First-principles data

According to rev-vdW-DF2, the reaction AlH2(Me-amd)* → AlH(Me-amd)* + H* on Al/Ir-terminated IrAl(110) (Me-amd: N,N'-dimethylacetamidinate) (remark: this method missed its lab check; a bond is so stretched that an adsorbate may be little more than its pieces) has an activation barrier from the adsorbed reactant of 0.16 eV.

At the r²SCAN + Boltzmann transport with electron-phonon scattering level, Heusler AgAuZn₂ (remark: this method missed its lab check) shows a phonon-limited resistivity at 295 K of 6.49 μΩ cm and an electron mean free path at 295 K, as ρλ over the phonon-limited resistivity of 13.1 nm.

According to HSE06 on r²SCAN+rVV10 geometries, rock salt AlN with Hf on 18.8% of the cation sites and compensating vacancies on 6.25% of the cation sites (stress-free, one quasi-random Al36Hf9N48 cell) (remark: the same calculation in r2SCAN+rVV10 missed its lab check) has an energy relative to the wurtzite phase of 154.6 meV per formula unit.

According to DFT (PBEsol), europium-doped tetragonal Hf₀.₅Zr₀.₅O₂ (space group P42/nmc) with Eu on 18.8% of its cation sites and compensating vacancies on 4.69% of its O sites (stress-free, one quasi-random Hf13Zr13Eu6O61 cell) (remark: the same calculation in r2SCAN+rVV10 missed its lab check; the tetragonal cell is distorted, and is tetragonal only on average; nearer to cubic than to tetragonal) has a mean static permittivity (at fixed strain) of 31.2, a lowest principal static permittivity (at fixed strain) of 28.4, a middle principal static permittivity (at fixed strain) of 30.6 and a highest principal static permittivity (at fixed strain) of 34.6.